Computed values

crystal & space group & system & method & result \\
\hline
ordered Zr$_{0.75}$Ti$_{0.25}$O$_{2}$ & P$\bar{4}$3m & under biaxial strain of +1.2% in the (001) plane & DD-r²SCANH & calculated minimum direct band gap 5.528 eV \\
C$_{6}$H$_{5}$NS$_{3}$ & P2$_{1}$/m & pressure: 1 GPa & r²SCAN+D3(BJ) & effective mass of electrons 1.60 m_e \\
Li$_{2}$BaCrO$_{4}$ & I$\bar{4}$2m & - & SevenNet-l3i5 (machine-learned potential) & lowest optical-branch frequency at the BZ center (negative for an imaginary mode) 118.8 cm^-1 \\
BaNiS$_{2}$O$_{8}$ & R$\bar{3}$ & - & DFT-HSE06 & E$_{onset}$ (α = 10 μm⁻¹) 6.915 eV; 589 nm reflectivity 6.003 %; index of refraction at 589 nm 1.649; extinction coefficient at 589 nm 0.000; index of refraction at 193 nm 1.793; extinction coefficient at 193 nm 0.003 \\
Fe$_{6}$Pt$_{5}$Ni & Immm & (100) in-plane biaxial strain of +2%, no out-of-plane cell relaxation & EAM (force field) & energy difference ΔE with respect to the unstrained lattice 12.22 meV/atom; average in-plane stress (σ$_{xx}$ + σ$_{yy}$)/2 (tensile > 0) 7.571 GPa \\
AlB$_{2}$ & P6/mmm & - & PET-MAD-S 1.6 (machine-learned potential) & volume per atom 8 Å³ per atom \\
Ti4FeAu3 & P4/mmm & +0.75% biaxial strain in the (110) plane & DFT-r2SCAN & volume per atom 16 Å³ per atom \\
CoCuAl$_{12}$ & R$\bar{3}$ & - & MACE-MPA-0 (machine-learned potential) & lowest optical-branch frequency at the BZ center (negative for an imaginary mode) 32.39 cm^-1 \\